Calculated properties

SiCl3 adsorbed on Si-terminated tetragonal MoSi2(112) precovered with 12.1 O per nm², 1.24 nm² cell
functional: rev-vdW-DF2
remark: the surface itself rearranges; the layer rearranges into a lower form than its reference; may include a further rebuilding of the surface
Bader charge on the adsorbate (net): -0.21 e
work function shift upon adsorption: -0.03 eV
maximum harmonic vibrational wavenumber of the adsorbate: 569 cm^-1

elementary step CHCHCHC* + * → CCHCHC* + H* on Mo(110)
functional: optB88-vdW//rev-vdW-DF2
remark: not checked against measurements
energy of reaction with all species adsorbed separately: -0.29 eV

amorphous indium gallium zinc oxide with an atomic ratio of In:Ga:Zn = 1:4:1, Ga atom (neighbours O at 1.84, 1.85, 1.98 and 2.28 Å; H at 1.60 Å; nearest metal Ga at 3.03 Å; 1.6 Å from the defect) at an O vacancy holding one H (charge +1; as H on metal; the missing O was bonded to 3 Ga; nearest metals Ga at 1.8 Å, Ga at 2.0 Å, Ga at 2.2 Å, Ga at 3.1 Å and Zn at 3.1 Å)
functional: LAK on r²SCAN geometries
remark: such values missed their lab check; a learned potential made the glass
⁷¹Ga C_Q: -21.8 MHz
asymmetry parameter η of the electric field gradient tensor: 0.83

B-substituted wurtzite AlN (4.17% cation-site substitution), (0001) film at +1% biaxial strain, one quasi-random Al46B2N48 cell
functional: HSE06 on r²SCAN+rVV10 geometries
remark: this method missed its lab check
computed E_gap (counting any defect levels): 5.46 eV